First-principles data

Compound & Symmetry & Functional & Mean distance between the aluminum site and the 5 closest atoms [angstrom] \\
\hline
Au3AlSbBi & P21/m & PBEsol & 2.606 \\